PBE0@PBE run on BAlN2, (11-20)-oriented film, around 9 Å in thickness, indices relative to the ordered structure's axes finished: theoretical band gap = 4.65 eV
PBE+D3(BJ) run on In(001) surface (space group Cmce), film thickness 5.1 Å finished: theoretical band gap = 0.00 eV; vs measured: bulk In (I4/mmm): band gap = 0 eV (a metal, no gap)